Simulation summary

With a mean-field microkinetic model on optB88-vdW//rev-vdW-DF2 (worse than guessing on published processes), we obtain for thermal ALD of Rh on Rh(111) from Rh(acac)(CO)2, then SiH4 (doses: 10 Pa for 2 s then 100 Pa for 10 s, with 5 s purges, acac: acetylacetonate) (remark: this model missed its lab check; the model has no sink for the precursor's carbon, so any that stays limits growth; saturation is unsure, as dense layers rebuild the surface; no growth of Rh, with solid Si favoured; that may be false, as this functional puts deposition too far uphill; not yet steady) a net Rh growth per cycle (100 °C) of 0.014 atoms/nm².